Simulation summary

According to rev-vdW-DF2//r2SCAN+rVV10, the removal of one surface atom as GeBr4(g) on initially bare Si0.5Ge0.5(100), with buckled dimers (p(2×2)), after adsorbing 9.8 Br per nm² (1.23 nm² cell) (remark: not checked against measurements; a rebuilt layer, which a real surface needn't reach; an upper bound; one random arrangement of the alloy) has a lowest removal energy found among the sites, with any ligands supplied by the surface of 2.13 eV.
According to RPBE, interstitial F at the Σ3 (111)[1-10] STGB in CsCl-structured RuAl (number of solute atoms per unit GB area = 1.62 nm⁻²) (remark: not checked against measurements) has a segregation energy at the most favourable site relative to the corresponding bulk RuAl site, negative if bound of -2.44 eV.
At the r2SCAN ΔSCF level, Sn on Si's site next to a vacancy of Si in α-quartz SiO2 [P3221] (charge 0, atom: O with 1 Si at 1.58 Å and 1 Sn at 1.91 Å, 1.9 Å from the defect) (remark: such values missed their lab check) shows an O 1s core-level shift relative to the perfect crystal of -1.12 eV, an initial-state component of the oxygen 1s XPS chemical shift, referenced to the defect-free host of -0.57 eV and a final-state contribution to the O 1s core-level shift relative to the perfect crystal of -0.55 eV.
According to PBEsol on r2SCAN+rVV10 geometries, the (100) 180° domain wall in tetragonal PbTi0.917Zr0.083O3 (random solid solution, one 180-site model) (remark: not checked against measurements; the walls aren't all flat) has a σ_DW of 179 mJ/m² and an average domain wall migration barrier per unit area for a one-step advance of a flat wall of 102 mJ/m².